DFT results

We ran r²SCAN on an orthorhombic SrSiO₃(010) slab (Pna2₁, orthorhombic) (22.5 Å film) and found that its surface energy is 0.6 J/m^2.
We ran LDA on a rhombohedral Pd₃S₂(0001) slab (R32, rhombohedral) (10.3 Å film) (remark: doubtful: it includes the strain energy of another functional's geometry) and found that its surface energy is 1.1 J/m^2.
When a cubic YbPtSb(110) slab (F4̄3m, cubic) (4.6 Å film) is calculated with PET-OMat-S (machine-learned potential), the surface energy is 1.0 J/m^2.
When a cubic KBaSb(110) slab (F4̄3m, cubic) (8.6 Å film) is calculated with HSE06, the surface energy is 0.4 J/m^2.
When the (110) surface of Ta3W4Mo (P4/mmm) (6.8 Å film) is calculated with HSE06 (remark: doubtful: it includes the strain energy of another functional's geometry), the surface energy is 3.5 J/m^2.
When the (100) surface of Pb4SnS5 (I4/m) (4.6 Å film) is calculated with r²SCAN+rVV10, the surface energy is 0.5 J/m^2.
When a trigonal Mn₂ZnO₆(101̄0) slab (P3̄1m, trigonal) (12.4 Å film) is calculated with vdW-DF-cx (remark: doubtful: it includes the strain energy of another functional's geometry), the surface energy is 0.6 J/m^2.
When the (100) surface of Pd4Au5 (I4/mmm) (17.0 Å film) is calculated with r²SCAN, the surface energy is 1.6 J/m^2.
When a tetragonal MgZr₂Ir₃(110) slab (P4/mmm, tetragonal) (9.3 Å film) is calculated with r²SCAN+SOC, the surface energy is 1.6 J/m^2.
We ran PBEsol on a tetragonal Mg₂ScCu(100) slab (I4/mmm, tetragonal) (8.9 Å film) and found that its surface energy is 1.1 J/m^2.
When a tetragonal ZrPd₄Zn₅(110) slab (P4/mmm, tetragonal) (6.5 Å film) is calculated with HSE06 (remark: doubtful: it includes the strain energy of another functional's geometry), the surface energy is 1.3 J/m^2.
We ran PBEsol on a rhombohedral CsO₃Br(112̄0) slab (R3m, rhombohedral) (9.7 Å film) and found that its surface energy is 0.2 J/m^2.